Calculated properties

r2SCAN run on amorphous In-Ga-Zn-O (In:Ga:Zn = 5:1:6), In atom (with a share of the trapped electrons; neighbours O at 2.11, 2.13, 2.16 and 2.65 Å; nearest metal In at 2.78 Å; 4.52 Å from the defect) at interstitial H (charge -1; as a hydroxyl; nearest metals Zn at 2.4 Å, In at 2.6 Å, In at 2.8 Å, In at 2.9 Å and In at 3.1 Å) (remark: not checked against measurements; a learned potential made the glass; metals trap two of the electrons, and in HSE06 such forms are almost never as stable as charge +1; includes a lasting rearrangement of the glass; without the cell's charged background, about 0.2 eV higher per unit of positive charge; with the core hole its sign may differ) finished: initial-state contribution to the In 1s binding energy shift from the average over In atoms in the defect-free film = 0.31 eV, In 1s binding energy shift in the initial-state approximation, relative to the same atom without the defect = 0.23 eV
r2SCAN run on titanium disilicide (Cmcm), substitutional Ge on the Ti site (remark: not checked against measurements) finished: defect formation energy relative to the lowest-energy Ge site at the Ti-rich limit where a native defect becomes spontaneous = 5.08 eV, defect formation energy relative to the lowest-energy Ge site at the Si-rich limit where a native defect becomes spontaneous = 1.43 eV, formation energy relative to the most stable Ge site, at the midpoint of the chemical potential range = 3.26 eV
rev-vdW-DF2//r²SCAN+rVV10 run on clean As-terminated Si(001)-(2×1), reaction As2(g) → As2* (adsorption of a growth species), periodic surface cell, 2.36 nm² (remark: not checked against measurements; includes a rearrangement of the surface) finished: adsorption energy E_ads (negative if bound) = -0.52 eV
ωB97X-D3(BJ) run on gaseous Ru(C2H4)(CO)3, name: tricarbonyl(ethylene)ruthenium finished: smallest ruthenium–carbon internuclear separation (central atom to ligand) = 1.883 Å, longest Ru–C distance from the central atom to a ligand = 2.215 Å, smallest angle between two Ru–C bonds at the same Ru atom = 89 degrees, widest C–Ru–C angle = 124 degrees, smallest C-Ru-C2H4 angle = 101 degrees, largest C-Ru-C2H4 angle = 158 degrees
CCSD(T)//ωB97X-D3(BJ) run on dissociative ionization of gas-phase SiF₂(NH₂)₂ by electron impact to give SiF(NH₂)₂⁺ + F + 2e⁻ (remark: not checked against measurements) finished: 0 K thermochemical limit for the reaction = 13.45 eV
RPBE on r²SCAN geometries run on clean Pt(111), one impact of a neutral 4 eV Xe atom, 45° off-normal incidence, aimed along a line 1.37 Å from one top-layer Pt atom and 0.74 Å from another, substrate temperature 0 K, at the instant of maximum force on the projectile (remark: not checked against measurements; one trajectory, not a mean) finished: potential energy V (zero for the slab at rest with the projectile far away) = 2.35 eV
r²SCAN+rVV10 run on perovskite-phase BaTiO₃ with 1 magnesium and 2 tantalum co-substituted for titanium in every 8 formula units, lowest-energy config. found, stress = 0, SG Cm (remark: not checked against measurements) finished: effective coordination number of Mg = 6, largest Mg displacement magnitude u_max from ideal positions = 0.03 Å, average Ta bond length = 1.992 Å, shortest Ta–ligand distance = 1.940 Å, effective coordination number of Ta = 5.9, largest Ta displacement magnitude u_max from ideal positions = 0.06 Å
RPBE ΔSCF on r²SCAN+rVV10 geometries run on gaseous triethylaluminium (AlEt3), C atom (bonded to 3 H and C; one of 3 alike), isolated molecule (remark: its lab check passed, but lacked some of these elements) finished: EB(C 1s) (E_vac = 0, calibrated to one experimental line) = 290.30 eV, carbon 1s core-electron binding energy shift (ΔCEBE) from C bonded to 4 H in gaseous CH₄ = -0.54 eV
HSE06 run on a-InGaZnO (In:Ga:Zn = 2:1:3) with one O atom replaced by N, O site originally coordinated by Ga (1.89 Å) and two In (2.09 and 2.19 Å) (remark: a learned potential made the glass; not checked against measurements, and a related check on crystals missed; one site in one model; may include the glass's own relaxation) finished: (+/-) defect level above the top of the valence band = 1.80 eV
ωB97M-V//ωB97X-D3(BJ) run on gaseous MoBr2(CO)4⁻, anion of: dibromotetracarbonylmolybdenum finished: spin multiplicity of the ground state = 2
PBEsol ΔSCF on r²SCAN+rVV10 geometries run on clean Ir(111), C atom (bonded to 2 F, and to 2 Ir of the surface) of intact adsorbed CF2, adsorption density 0.98 nm⁻² (remark: not checked against measurements) finished: work-function-corrected C 1s binding energy shift vs. C with 2 bonded F neighbours in CF₂ vapour (Φ of the adsorbate-free surface added) = -5.19 eV
r²SCAN-D4//ωB97X-D3(BJ) run on gas-phase ion-pair formation e⁻ + TiMeF2 → TiMeF⁺ + F⁻ + e⁻ (remark: not checked against measurements) finished: 0 K thermochemical limit for the reaction = 10.45 eV
PBEsol on r²SCAN+rVV10 geometries run on free-standing (011) slab of polar orthorhombic (Pca21) Hf₀.₅Zr₀.₅O₂ with 8 cation layers, polar axis c, Hf and Zr in alternate planes, with 1 × (3 O replaced by 2 N) on each face per 37 Å² cell (remark: not checked against measurements; includes the effect of the field from its faces' net charge; rough, as the bare film leaves this phase) finished: ΔE_rxn for the bare film reacting with NH₃ to release H₂O, per 3 O exchanged for 2 N (negative = exothermic) = 4.568 eV
r²SCAN+rVV10 run on bilayer of GaSe-type In2SSe (Se-In-In-S from the bottom) on InSe with its upper layer shifted 7/12 of the cell's long diagonal from AbbA AbbA stacking, sites lettered from the bottom, anions in capitals, strained to a common lattice, AbbA BccB is at 1/3 (remark: not checked against measurements) finished: relative energy with respect to AbbA BccB stacking = 9.81 meV per unit cell, interlayer separation measured between the facing planes of atoms = 3.212 Å, potential step (top vacuum minus bottom vacuum) = -172.9 mV
HSE06 run on interstitial hydrogen in amorphous InGaZnO₄ quenched at 3 K/ps, avg. over sites (remark: a learned potential made the glass; not checked against measurements; in r2SCAN it would probably ionise first at some sites) finished: minimum one-step diffusion barrier for H hopping between metal neighbors in the -1 charge state = 0.69 eV
BEEF-vdW on rescaled rev-vdW-DF2 geometries run on Sn in place of one Pd atom in the top plane of the Pd(111) surface (remark: the same calculation in rev-vdW-DF2 missed its lab check on pure metals) finished: formation energy of substitutional Sn on the Pd site (relative to bulk solid α-Sn and Pd) = -2.52 eV, seg. energy (ref. like site at depth 4.5 Å, negative favors this site) = -0.26 eV